| Crystal | Symmetry | Case | Method | Remark | Result |
|---|---|---|---|---|---|
| In2GaPAs2 | P3m1 | (11-20) surface, 8.4 Å film | PBE | - | EA 4.01 eV |
| monoclinic zirconium tin sulfide ZrSnS₄ | P2/m, monoclinic | sheet, 2-layer | rev-vdW-DF2 | - | ionization potential (IP) 6.71 eV |
| B2 IrAl (110) surface | Pm3̄m, cubic | film thickness 6.3 Å | PBEsol | - | calculated VBM–CBM gap 0.00 eV |
| trigonal In₃Al₂BP₃Sb₃ | P31m, trigonal | - | PET-OMat-S (machine-learned potential) | - | isotropic shear modulus μ (Hill approximation) 32.28 GPa; aggregate Young's modulus Y (VRH) 81.74 GPa; maximum phonon frequency at Γ (simulation cell) 602.1 cm⁻¹; enthalpy of mixing ΔH_mix from the P3m1 end members InAlPSb and InBPSb -13.91 meV/atom; ν_VRH 0.266; estimated Vickers hardness (empirical correlation) 4.875 GPa |
| monoclinic scandium copper aluminum oxide ScCu₂AlO₄ (010) surface | C2/m, monoclinic | film thickness 7.6 Å | LDA | - | ionization potential (IP) 4.71 eV |
| rhombohedral yttrium scandium nitride YSc₄N₅ | R3̄m, rhombohedral | neutral H interstitial defect (Hᵢ), 30-atom simulation cell, with respect to the elemental phases | SCAN | doubtful: it includes the strain energy of another functional's geometry | defect formation enthalpy ΔHf 1.05 eV |
| trigonal CdZrCSe | P3m1, trigonal | - | PBE0@PBE | - | calculated VBM–CBM gap 2.29 eV |
| trigonal ordered Hg₀.₅Zn₀.₅S | P3m1, trigonal | neutral Hg vacancy (VHg), supercell of 36 atoms | PBEsol | doubtful | total magnetization of the cell 0.433 μB; maximum site-projected spin moment 0.036 μB |
| orthorhombic cobalt platinum silicide CoPtSi₂ (010) surface | Pmc2₁, orthorhombic | film thickness 11.8 Å | PBEsol | - | surface formation energy 2.34 J/m² |
| Cd2SSe | P4/mmm | - | PBEsol | - | unit-cell parameter a 3.906 Å; lattice parameter c 5.529 Å; density 6.611 g/cc; average distance from each atom to its closest neighbor 2.762 Å; minimum distance between any two atoms 2.762 Å |
| Cd2Al3CrS8 | R-3m | neutral S vacancy (next to 3 Al and 1 Cd), 28-atom cell, from the pure elements | PBE | - | defect formation enthalpy ΔHf 2.84 eV |
| AuGaTe2 | R3m | (11-20) surface, 8.9 Å film | PBEsol | - | surface formation energy 0.16 J/m² |